Fe4Co3Rh in P4/mmm / DFT (r2SCAN) / nearest-neighbour Fe–Co distance: 2.47 Å / nearest-neighbour Fe–Rh distance: 2.52 Å
Sc2Mg5Zr in I4/mmm / DFT (r2SCAN) / minimum Mg–Mg interatomic distance: 3.06 Å / nearest-neighbour Mg–Zr distance: 3.06 Å / nearest-neighbour Sc–Mg distance: 3.10 Å
La<sub>2</sub>Cu<sub>2</sub>Ge<sub>3</sub> in #63 / DFT (r2SCAN) / minimum Cu–Cu interatomic distance: 2.48 Å / nearest-neighbour Cu–Ge distance: 2.48 Å / nearest-neighbour La–Cu distance: 3.08 Å / nearest-neighbour La–Ge distance: 3.10 Å
Y<sub>2</sub>ScCu<sub>4</sub>Ge<sub>2</sub>Si<sub>2</sub> in #71 / DFT (r2SCAN) / nearest-neighbour Cu–Si distance: 2.45 Å / nearest-neighbour Cu–Ge distance: 2.49 Å / nearest-neighbour Sc–Ge distance: 2.82 Å / nearest-neighbour Y–Cu distance: 2.93 Å
Mg<sub>6</sub>ZrBi in #38 / DFT (r2SCAN) / minimum Mg–Mg interatomic distance: 3.00 Å / nearest-neighbour Mg–Bi distance: 3.05 Å / nearest-neighbour Mg–Zr distance: 3.05 Å
Sr<sub>3</sub>Pt<sub>2</sub>P<sub>3</sub> in #63 / DFT (r2SCAN) / minimum P–P interatomic distance: 2.28 Å / nearest-neighbour Pt–P distance: 2.41 Å / nearest-neighbour Sr–P distance: 3.05 Å
Sr<sub>2</sub>Pt<sub>6</sub>AlP in #166 / DFT (r2SCAN) / nearest-neighbour Pt–P distance: 2.34 Å / nearest-neighbour Pt–Al distance: 2.49 Å / nearest-neighbour Sr–Pt distance: 3.28 Å
CsMgMn<sub>2</sub>Cl<sub>8</sub> in #147 / r²SCAN+U+rVV10 / nearest-neighbour Mn–Cl distance: 2.26 Å / nearest-neighbour Mg–Cl distance: 2.50 Å / nearest-neighbour Cs–Cl distance: 3.61 Å
VPdPt in #44 / DFT (r2SCAN) / nearest-neighbour Pd–Pt distance: 2.70 Å / nearest-neighbour V–Pt distance: 2.70 Å
Co<sub>3</sub>PdSb<sub>8</sub> in #10 / DFT (r2SCAN) / nearest-neighbour Co–Sb distance: 2.49 Å / nearest-neighbour Pd–Sb distance: 2.68 Å
MnCoSb in #129 / DFT (r2SCAN) / nearest-neighbour Mn–Co distance: 2.55 Å / nearest-neighbour Co–Sb distance: 2.60 Å
Y3Ge3Si2 in P-62m / DFT (r2SCAN) / nearest-neighbour Ge–Si distance: 2.47 Å / nearest-neighbour Y–Si distance: 3.02 Å